Calculated properties

| crystal | symmetry | theory | mixing enthalpy with respect to R-3m KNa2Au3As2 and R-3m KNa2Au3Sb2 [meV per atom] |
|---|---|---|---|
| KNa2Au3SbAs | R3m | PBEsol+D3 | 3.149 |